Calculated properties

Q: What does r2SCAN give for substitutional Ga on the As site near the interface of HfO2 on GaAs(110) (1.1 Å into the GaAs from interface 1, the upper (110) face of GaAs against HfO2, at a site bonded to 3 Ga + 1 Hf) (remark: one site in one model; one charge is only metastable; the same calculation in HSE06 missed its lab check)?
A: The thermodynamic charge transition level ε(+2/+1) referenced to the GaAs valence band maximum is -0.59 eV and the thermodynamic charge transition level ε(+1/0) referenced to the GaAs valence band maximum is -0.36 eV.